Simulation summary

Calculations on a nearest-neighbor Si_Ga–Si_Ga pair in gallium monophosphide (GaP) (lowest-energy configuration for each charge state) with hybrid DFT (HSE06) (remark: a charge isn't stable at this strain; not checked against measurements) yield a change in defect formation energy at +2% biaxial strain in the (001) plane, most favorable orientation, charge state 0 of 27 meV.